| compound | space group | system | functional | remark | result |
|---|---|---|---|---|---|
| amorphous In-Ga-Zn oxide (In:Ga:Zn = 3:2:1) | - | O atom (bonded to 2 In and 2 Ga; 3.96 Å from the defect) at an O vacancy (charge 0; the missing O was bonded to 3 In and 1 Ga; nearest metals Ga at 1.4 Å, In at 1.8 Å, In at 2.3 Å, In at 2.9 Å and Ga at 3.7 Å) | LAK on r2SCAN geometries | such values missed their lab check; a learned potential made the glass; the structure isn't a minimum in HSE06 | ¹⁷O C_Q 2.85 MHz |
| an O vacancy near the interface of SiO2 on 4H-SiC(11-20) | - | 0.0 Å into the amorphous SiO2 from interface 1, total charge 0, reaction: Si-Si + H2O → Si-OH + H-Si | HISS | one path at one site in one model; an end point may not be fully relaxed; may include a change elsewhere in the stack; not checked against measurements | reverse energy barrier 1.83 eV |
| InGaZnO$_4$ | P2/m, no. 10 | Be$_{\mathrm{i}}$ center, cation-ordered structure, lowest-energy configuration along the migration path | r²SCAN | a rival form or path lies close; not checked against measurements | relaxation volume ΔV$_{rel}$ of the +2 charge state, Fermi energy at the valence band edge 10.9 Å^3; relaxation volume in charge state +2 with the Fermi level at the conduction band minimum 17.2 Å^3 |
| unpassivated MgO(100) surface | - | top Mg atom (originally bonded to 5 O) carrying 2 Cl and 1 CO (the surface has 2 H on its O atoms), cell area 1.41 nm² | r2SCAN+rVV10 | a state may be metastable | Bader charge on Mg 1.73 e; total Bader charge of the ligands -1.74 e; Mg atom outward displacement 1.41 angstrom; minimum Mg-surface bond length 2.00 angstrom; remaining back-bond count of the Mg atom to the surface 2 |